First-principles data

Formula & Symmetry & Case & Functional & Remark & Isotropic ²⁹Si hyperfine parameter A$_{iso}$ [MHz] & Silicon-29 dipolar hyperfine coupling constant (A∥ − A$_{iso}$)/2 [MHz] \\
\hline
Si-I & - & aluminum-nitrogen pair (Al$_{Si}$–N$_{Si}$), charge -1, spin 1/2, about Cs symmetry, nucleus: Si with 4 Si at 2.36 Å, 5.87 Å from the atom with the most spin & PBEsol on HSE06 geometries & the isotropic part lacks core polarization & -18.9 & -1.73 \\
4H-SiC & - & phosphorus-carbon pair (P$_{Si}$–C$_{i}$), 4H polytype, charge 0, spin 1/2, on the hexagonal site of Si, about Cs symmetry, nucleus: Si with 4 C at 1.83 to 1.89 Å, 3.62 Å from the atom with the most spin, mean of 2 alike & DD-PBE0 on HSE06 geometries & the isotropic part lacks core polarization & -13.5 & -0.97 \\
beta-Si3N4 & P63/m & Ti on Si's site next to interstitial H, charge -2, spin 1/2, about Cs symmetry, nucleus: Si with 4 N at 1.63 to 1.76 Å, 3.02 Å from the atom with the most spin, mean of 2 alike & HSE06 & the isotropic part lacks core polarization & -1.65 & 0.66 \\